ReNiBiO6 (P21, #4) / DFT (r2SCAN) / density 6.88 g/cm³ / energy above competing phases 53 meV/atom / cohesive energy 4.99 eV/atom
AuAgSe2 (C2/m, #12) / r²SCAN+rVV10 / formation energy -0.11 eV per atom
Ni5U2O12 (R-3) / r²SCAN+rVV10 / largest atomic moment 1.52 μB / magnetisation 0.45 T / size of the spin polarisation at Fermi level 100 % / lead of parallel spins over the best other order 6 meV per magnetic atom
TiCrN2 (Imm2, #44) / DFT (PBE) / magnetic moment 0.00 μB per atom